Crystal	Space group	Functional	Result
YbUTe₄ (ytterbium uranium telluride)	Imm2, no. 44	r2SCAN+rVV10	electrons per atom (filled shells, Yb 5d) 1.9; electrons per atom (filled shells, Yb 4f) 13.5; band centre from the Fermi level (filled shells, Yb 4f) -0.87 eV; electrons per atom (filled shells, U 6d) 2.6; electrons per atom (filled shells, U 5f) 2.9; band centre from the Fermi level (filled shells, U 5f) -0.75 eV
Ti₂MnAl intermetallic	P4/mmm, no. 123	r2SCAN	unscreened plasma energy of free electrons 2.44 eV; lowest plasmon 16.33 eV; sunlight absorbed by an opaque piece 44 %; daylight through a 10 nm film 12 %; width of hyperbolic range 0.00 eV; mean interband ε2 from 800 to 2500 nm 26
strontium nickel molybdate (Sr₂NiMoO₆)	P2₁/c, no. 14	r2SCAN+U shifted to the HSE06 gap	refractive index at long wavelengths 2.26; electronic permittivity 5.11; refractive index at 589 nm 2.37; birefringence at long wavelengths 0.009; birefringence at 589 nm 0.009; Abbe number 15
RbCu2RhCl8	P-3	r2SCAN+rVV10	effective density of valence states at 300 K 3.8e+20 per cm³; distance to the next valence band of its spin 0.01 eV; distance to the valence top of the other spin 0.16 eV
A15 PtMo₃	-	r2SCAN	bulk modulus 283 GPa
Rb6BaBr8	Fm-3m	r2SCAN+rVV10	electrons per atom (filled shells, Rb 4p) 6.0; band centre from the valence band top (filled shells, Rb 4p) -8.68 eV; electrons per atom (filled shells, Ba 5p) 6.0; band centre from the valence band top (filled shells, Ba 5p) -10.51 eV; electrons per atom (filled shells, Br 4p) 5.8; band centre from the valence band top (filled shells, Br 4p) -0.39 eV
C5H6FN3O3	P21/m	r2SCAN+rVV10	bulk modulus 19 GPa
KFeTc2O8	C2/m	r2SCAN+U	permittivity at 633 nm (ε1) 3.3; permittivity at 633 nm (ε2) 0.52
Sr₂MnTaO₆ (strontium manganese tantalum oxide)	C2/m, no. 12	r2SCAN+U	quadrupole coupling size (Mn) 30.4 MHz; highest NQR line (Mn) 9.09 MHz; field gradient Vzz (Ta) -18.1 ×10²¹ V/m²; field gradient's asymmetry (Ta) 0.22; quadrupole coupling size (Ta) 1385 MHz; highest NQR line (Ta) 295 MHz
BaMg₂Ni intermetallic	Cmcm, no. 63	r2SCAN	states at the Fermi level per eV per atom of its element (Ba 5d) 0.95; states at the Fermi level per eV per atom of its element (Ni 3d) 0.50
In6I3BrCl2	C2/m	r2SCAN+rVV10	quadrupole coupling size (Cl) 5.40 MHz; highest NQR line (Cl) 3.01 MHz
Ag7In2Sn2	C2/m	r2SCAN	field gradient Vzz (In) -7.41 ×10²¹ V/m²; field gradient's asymmetry (In) 0.78; quadrupole coupling size (In) 138 MHz; highest NQR line (In) 21.9 MHz; field gradient Vzz (Sn) -7.35 ×10²¹ V/m²; field gradient's asymmetry (Sn) 0.47